Computed values

electron attachment to an isolated AsO(OH)2 molecule with dissociation into neutral AsO(OH) and the OH⁻ anion by PBE0-D3(BJ)//ωB97X-D3(BJ) (remark: not checked against measurements) → thermochemical threshold energy at 0 K 0.05 eV
dipolar dissociation (DD) channel e⁻ + BOBr → O⁻ + [BBr]⁺ + e⁻ (gas phase) by ωB97M-V//ωB97X-D3(BJ) (remark: not checked against measurements) → thermochemical threshold energy at 0 K 16.53 eV
gas-phase ion-pair formation e⁻ + SiH3(dmae) → SiH3⁻ + dmae⁺ (rearranged) + e⁻, dmae: 2-dimethylaminoethoxo by B2GP-PLYP-D3(BJ)//ωB97X-D3(BJ) (remark: not checked against measurements) → thermochemical threshold energy at 0 K 8.27 eV
Mo(OH)⁺ + F + 2e⁻ channel in electron ionization of gaseous MoF(OH) by ωB97M-V//ωB97X-D3(BJ) (remark: not checked against measurements) → thermochemical threshold energy at 0 K 12.80 eV
dissociative ionization of gaseous CoCl2(PH3) to CoCl2⁺ + PH3 + 2e⁻ by electron impact by r2SCAN-D4//ωB97X-D3(BJ) (remark: not checked against measurements) → thermochemical threshold energy at 0 K 10.75 eV
Br⁻ + Pb channel in DEA to gaseous PbBr by B2GP-PLYP-D3(BJ)//ωB97X-D3(BJ) (remark: not checked against measurements; an atom's spin-orbit lowering may be too small) → thermochemical threshold energy at 0 K -0.35 eV
gas-phase dissociative electron attachment e⁻ + Hf(MeCp)(NMe2)3 → Hf(NMe2)3⁻ + MeCp by B2GP-PLYP-D3(BJ)//ωB97X-D3(BJ) (remark: not checked against measurements) → thermochemical threshold energy at 0 K 4.27 eV
appearance of I⁺ from gaseous IrO2I under electron impact (co-products: IrO2 + 2 e⁻) by B2GP-PLYP-D3(BJ)//ωB97X-D3(BJ) (remark: not checked against measurements; includes a large, rough spin-orbit shift) → thermochemical threshold energy at 0 K 13.02 eV